Crystal & Symmetry & System & Theory & Result & observed \\
\hline
monoclinic Y$_{2}$ScIn$_{3}$Se$_{6}$ & C2/m & (010) surface plane, 12.0 Å slab & r²SCAN & ionisation energy 3.98 eV & - \\
monoclinic SiO$_{2}$ (silicon dioxide) & P2$_{1}$/c & - & MACE-MPA-0 (machine-learned potential) & E$_{form}$ -2.96 eV per atom & SiO2 (alpha, P3121): formation enthalpy = -910.94 kJ/mol (298 K) \\